First-principles data

Calculations on P-6m2 LiPd(10-10) on Im-3m W(100), fit 3 with r2SCAN+rVV10 yield a work per unit area to separate the interface into two free surfaces of 3.83 J/m², a minimum atom–atom distance between film and substrate of 2.64 Å and a contact potential difference of 0.0111 eV.
Calculations on the (111̄) surface of CuGe₂As₃ (Cc) with r2SCAN+rVV10 yield a surface energy σ of 0.9 J/m².
Calculations on HfSe3 on ZrNCl with r2SCAN+rVV10 with HSE06 band edges yield a conduction band offset (top layer relative to the bottom layer) of -0.0899 eV.
With r2SCAN+rVV10 with HSE06 band edges, we obtain for the MgSc₂S₄ (110)/CuGaS₂ (110) interface a valence band offset (film relative to the substrate) of -0.979 eV and a conduction band offset (film relative to the substrate) of -0.554 eV.
With r²SCAN, we obtain for the (211) surface of YPm₂Si₂ (P4/mbm) a surface energy σ of 1.2 J/m².
With HSE06 with spin–orbit coupling, we obtain for the In₀.₈₇₅Ga₀.₁₂₅As/In₀.₈₁₂₅Al₀.₀₆₂₅Ga₀.₁₂₅As₀.₂₅P₀.₇₅ interface, pseudomorphic on In₀.₈₇₅Al₀.₁₂₅As(001) a conduction band offset (second layer relative to the first layer) of 0.425 eV, a valence band offset (first layer relative to the second layer) of 0.190 eV, a calculated Eg(first layer) of 0.338 eV and a calculated Eg(second layer) of 0.953 eV.
Calculations on ZrSiO₄ (110) with an Au (100) overlayer with r2SCAN+rVV10 yield a minimum atom–atom distance between film and substrate of 2.37 Å and an interfacial dipole shift of 0.368 eV.
With HSE06 with spin–orbit coupling, we obtain for the In₀.₀₆₂₅Ga₀.₉₃₇₅N/Al₀.₃₁₂₅Ga₀.₆₈₇₅N interface, pseudomorphic on GaN(101̄0) (remark: this method failed a lab check: barrier for holes) a valence band offset (first layer relative to the second layer) of 0.254 eV.
Calculations on WN (0001) with a monoclinic MoTe₂ (001) overlayer with r2SCAN+rVV10 yield a work per unit area to separate the interface into two free surfaces of 1.86 J/m², a minimum atom–atom distance between film and substrate of 2.59 Å and a contact potential difference of -0.435 eV.
Calculations on Au deposited on AlP (110) with r²SCAN yield a specific interface energy γi of 0.665 J/m².
Calculations on the TiN (110) (rock salt type)–Sb (0001) interface with r2SCAN+rVV10 yield a reversible work per unit area to separate the interface into two free surfaces of 1.29 J/m², a work of adhesion (limited to the metal's work of cohesion) of 0.601 J/m², a θc of 0 degrees and an interlayer distance at the interface of 2.51 Å.
Calculations on Pnma SrV2O6(100) on Fm-3m PbSe(111) with r2SCAN+rVV10 yield a work per unit area to separate the interface into two free surfaces of 0.248 J/m², a minimum atom–atom distance between film and substrate of 2.69 Å and an interfacial dipole shift of 2.17 eV.
With r2SCAN+rVV10, we obtain for monoclinic HfO₂ (101̄) with a VFeSb (110) overlayer a work per unit area to separate the interface into two free surfaces of 1.58 J/m², a minimum atom–atom distance between film and substrate of 1.79 Å and an interfacial dipole shift of 0.515 eV.
Calculations on Al₂TiO₅ (010) with a Pt₂Si (112) overlayer, coincidence cell 3 with r2SCAN+rVV10 (remark: this method failed a lab check: work of separation) yield a work per unit area to separate the interface into two free surfaces of 1.02 J/m².
With r²SCAN, we obtain for AuCo on amorphous ZrO2 (remark: a learned potential made the glass; this method failed a lab check: effective work function on HfO₂) an effective gate work function φm,eff of 4.72 eV.
Calculations on the LiZnN (100)/monoclinic ZrO₂ (111̄) interface with r2SCAN+rVV10 with HSE06 band edges yield a valence band offset (film relative to the substrate) of 3.52 eV and a conduction band offset (film relative to the substrate) of 0.213 eV.
With r2SCAN+rVV10 with HSE06 band edges, we obtain for a Ti₆O (0001)/MoSe₂ (0001) stack (remark: this method failed a lab check: a barrier's change between two metals on one substrate) an Ec − EF at the interface of 0.577 eV and an EF − Ev at the interface of 0.824 eV.
Calculations on the Ag₅SbS₄ (010)/tetragonal BaTiO₃ (210) interface with r2SCAN+rVV10 with HSE06 band edges yield a valence band offset (film relative to the substrate) of 1.95 eV and a conduction band offset (film relative to the substrate) of 0.145 eV.
Calculations on a CuS₂ (100)/MgO (100) stack with r2SCAN+rVV10 with HSE06 band edges (remark: this method failed a lab check: a barrier's change between two metals on one substrate) yield an Ec − EF at the interface of 5.58 eV and an EF − Ev at the interface of 1.12 eV.
Calculations on SrMg₂As₂ (0001) with an Ag (111) overlayer with r2SCAN+rVV10 (remark: this method failed a lab check: work of separation) yield a work per unit area to separate the interface into two free surfaces of 1.12 J/m².
With r2SCAN with HSE06 band edges, we obtain for the AlTa/a-ZrO₂ interface (remark: a learned potential made the glass; doubtful) an EF − Ev at the interface of 4.23 eV.
Calculations on PdGe on SiGe(110) with r2SCAN with HSE06 band edges yield an Ec − EF at the interface of 0.693 eV and an EF − Ev at the interface of 0.342 eV.
Calculations on Cmc21 SrBi2Ta2O9(100) on I-42m Ag2ZnSnS4(001) with r2SCAN+rVV10 yield a work per unit area to separate the interface into two free surfaces of 0.506 J/m², a minimum atom–atom distance between film and substrate of 2.49 Å and an interfacial dipole shift of 0.281 eV.
With r2SCAN+rVV10, we obtain for a Mg(OH)₂/Mo₀.₅W₀.₅S₂ van der Waals heterostructure a binding energy Eb of 15.2 meV Å⁻², a van der Waals gap of 2.41 Å and a dipole-induced potential step at the interface of -0.181 eV.
With r2SCAN+rVV10, we obtain for K₂PtS₂ (011) with a Pb₂OClF (111) overlayer a work per unit area to separate the interface into two free surfaces of 0.494 J/m², a minimum atom–atom distance between film and substrate of 2.58 Å and an interfacial dipole shift of 0.590 eV.
With r2SCAN+rVV10 with HSE06 band edges, we obtain for an YOBr/Bi₂Te₃ van der Waals heterostructure (remark: this method failed a lab check: barrier for holes) a valence band offset (bottom layer relative to the top layer) of 2.43 eV.
With r2SCAN+rVV10, we obtain for ZnO (112̄0) with an AgGaTe₂ (101) overlayer a work per unit area to separate the interface into two free surfaces of 0.642 J/m², a minimum atom–atom distance between film and substrate of 1.92 Å and an interfacial dipole shift of -0.378 eV.
Calculations on the Al₀.₀₆₂₅Ga₀.₉₃₇₅N/In₀.₃₇₅Al₀.₆₂₅N interface, pseudomorphic on ZnO(101̄0) with HSE06 with spin–orbit coupling (remark: this method failed a lab check: barrier for holes) yield a valence band offset (first layer relative to the second layer) of 0.0847 eV.
Calculations on rhombohedral GeTe (112̄0) with a SrHg (110) overlayer with r2SCAN+rVV10 yield a minimum atom–atom distance between film and substrate of 2.70 Å and an interfacial dipole shift of -1.53 eV.
With r2SCAN+rVV10, we obtain for InP (110) with a Rh (100) overlayer, coincidence cell 4 (remark: this method failed a lab check: work of separation) a work per unit area to separate the interface into two free surfaces of 3.61 J/m².
Calculations on Zn4Se3S (P-43m) with HSE06 with spin-orbit coupling where it matters, over all directions yield a CBM effective mass of 0.16 m₀.
Calculations on CrN (100) with a TiN (100) overlayer with r2SCAN+rVV10 (remark: this method failed a lab check: work of separation) yield a work per unit area to separate the interface into two free surfaces of 3.62 J/m².